Calculated properties

Q: What does MS1 give for a neutral Pd vacancy (site 1 of 4) in HfPd9Sn2 (P4/mmm) (24-atom cell)?
A: The density of states within about 0.4 eV of the Fermi level is 0.276 states/eV per atom.

Q: What does HSE06 give for RhIn6 (P4/mmm)?
A: The density of states within about 0.4 eV of the Fermi level is 0.402 states/eV per atom.

Q: What does PBEsol give for Si_{Al} (site 1 of 4) in NiCu5Al4 intermetallic (P3m1) (3.57% Si substitution) (remark: doubtful: differences from other cells or methods may come from unequal k-meshes, smearings or other settings)?
A: The density of states within about 0.4 eV of the Fermi level is 0.476 states/eV per atom.

Task: estimate the SG4 result for Ag2 Nb2 S5 Se1 (Cm).
Answer: density of states within about 0.4 eV of the Fermi level 0.126 states/eV per atom

Q: What does PBEsol give for a neutral Ag vacancy (next to 10 Ag and 2 Ga) in Ag8Ga (I4/mmm) (27-atom cell)?
A: The density of states within about 0.4 eV of the Fermi level is 0.296 states/eV per atom.

Q: What does LDA give for Ti_{Ta} (site 1 of 4) in C1 N1 Ta2 (P-6m2) (12.5% Ti substitution)?
A: The density of states within about 0.4 eV of the Fermi level is 0.580 states/eV per atom, the net spin moment of the cell is 0.000 μB and the largest spin moment on one atom is 0.000 μB.

Task: estimate the rVV10 result for Al_{W} (next to 3 S and 3 Te) in S7 Ta2 Te1 W2 (P3m1) (1/8 substitution).
Answer: density of states within about 0.4 eV of the Fermi level 0.448 states/eV per atom

Q: What does r²SCAN+rVV10 give for a neutral S vacancy (site 1 of 8) in NbW4S8Se2 (Cm) (30-atom cell)?
A: The density of states within about 0.4 eV of the Fermi level is 0.280 states/eV per atom.

Q: What does SG4 give for Ag_{Au} in Pt3Au intermetallic (C2/m) (1/9 substitution)?
A: The density of states within about 0.4 eV of the Fermi level is 1.157 states/eV per atom.

Q: What does LDA give for Si_{Zn} in Ti2ZnN MAX phase (25% Si substitution)?
A: The density of states within about 0.4 eV of the Fermi level is 0.545 states/eV per atom.

Task: estimate the MS0 result for Va_{Pd} (q = 0) (site 3 of 3) in La2Pd4Ga3Al intermetallic (P-4m2) (30-atom simulation cell).
Answer: density of states within about 0.4 eV of the Fermi level 0.665 states/eV per atom

Task: estimate the optPBE-vdW result for Li substituting for Pt in L10 CoPt (P4/mmm) (1 in 16).
Answer: density of states within about 0.4 eV of the Fermi level 1.255 states/eV per atom, spin polarisation near the Fermi level -61.12 %, net spin moment of the cell 35.05 μB and largest spin moment on one atom 1.860 μB